Simulation summary

At the GGA-PBEsol level, MgPtH (P4/mmm) shows a net spin moment of 0.00 μ_B/atom.
At the r2SCAN+rVV10 level, PtCuB (R3m) shows a net spin moment of 0.00 μ_B/atom.
At the r2SCAN+D4 level, gallium arsenide (P6222) shows a net spin moment of 0.00 μ_B/atom.
At the r²SCAN level, Tl2ZnI4 (P21) shows a net spin moment of 0.00 μ_B/atom.
According to r2SCAN+rVV10, β-lithium aluminum hydride has a net spin moment of 0.00 μ_B/atom.
According to HSE06+D3, ZrICl3 (Pc) has a net spin moment of 0.00 μ_B/atom.
According to r²SCAN, Tl2FeIF4 (P21/c) has a net spin moment of 0.00 μ_B/atom.
At the GGA-PBEsol level, Ta2CAs (P63/mmc) shows a net spin moment of 0.00 μ_B/atom.